At the ωB97M-V with measured sublimation enthalpies level, the conversion of Mo(PF₃)₆(g) + 3 O₂(g) into elemental Mo(s) + 6 POF₃(g) (remark: this method missed its lab check) shows a reaction enthalpy at 298 K of -15.08 eV.

According to CCSD(T) with measured sublimation enthalpies, the reaction Rh(C2H4)2Cp(g) + 5/4 (CH3)3CNH2(g) → Rh(s) + 51/8 C2H4(g) + 5/4 HCN(g) has a reaction enthalpy at 298 K of 4.43 eV.

According to CCSD(T) with measured sublimation enthalpies, the reaction Ru(cymene)(tmm)(g) + 4 H2(g) → Ru(s) + 7 C2H4(g) (cymene: p-cymene, tmm: trimethylenemethane) has a reaction enthalpy at 298 K of 2.12 eV.

According to ωB97M(2) with measured sublimation enthalpies and rev-vdW-DF2's formation energy of the solid, the reaction Ru(C6H6)(chd)(g) + 6 AlH3(N(CH3)3)(g) → RuAl6(s) + 2 C6H6(g) + 6 N(CH3)3(g) + 10 H2(g) (chd: 1,3-cyclohexadiene) (remark: the same calculation in ωB97M-V missed its lab check) has a reaction enthalpy at 298 K of -1.65 eV.

According to ωB97M(2) with measured sublimation enthalpies, the reaction Ir(acac)3(g) + 9 HCOOH(g) → Ir(s) + 24 CO(g) + 39/2 H2(g) (acac: acetylacetonate) (remark: the same calculation in ωB97M-V missed its lab check) has a reaction enthalpy at 298 K of 19.85 eV.

According to CCSD(T) with measured sublimation enthalpies and rev-vdW-DF2's formation energy of the solid, the reaction 2 NiCp2(g) + Si2H6(g) → Ni2Si(s) + cyclo[CH(SiH3)CHCHCHCH](g) + 3 CpH(g) has a reaction enthalpy at 298 K of -2.34 eV.

At the ωB97M(2) with measured sublimation enthalpies and rev-vdW-DF2's formation energy of the solid level, the reaction IrH(PF3)4(g) + Al(C2H5)3(g) → IrAl(s) + 4 PF3(g) + 3 C2H4(g) + 2 H2(g) (remark: the same calculation in ωB97M-V missed its lab check) shows a reaction enthalpy at 298 K of 3.75 eV.

At the ωB97M(2) with measured sublimation enthalpies and rev-vdW-DF2's formation energy of the solid level, the reaction Co(iPr-amd)2(g) + Si2H6(g) → CoSi2(s) + 2 CH3CCH(g) + 4 CH3CN(g) + C2H4(g) + 8 H2(g) (iPr-amd: N,N'-diisopropylacetamidinate) (remark: the same calculation in ωB97M-V missed its lab check) shows a reaction enthalpy at 298 K of 7.20 eV.